Computed values

- S1 Se1 Zr1, sheet, biaxial strain ε∥ = +1.6%: GGA-PBEsol (remark: doubtful) VBM depth below vacuum 5.86 eV
- Al2 Ga1 In1 Se3 Te1, sheet, biaxial strain ε∥ = -1%: PBE0@PBE (remark: doubtful) VBM depth below vacuum 6.42 eV
- HfTiS6, sheet: DFT-LDA (remark: doubtful) VBM depth below vacuum 5.84 eV
- Te2 W1, sheet: HSE06@PBE VBM depth below vacuum 4.83 eV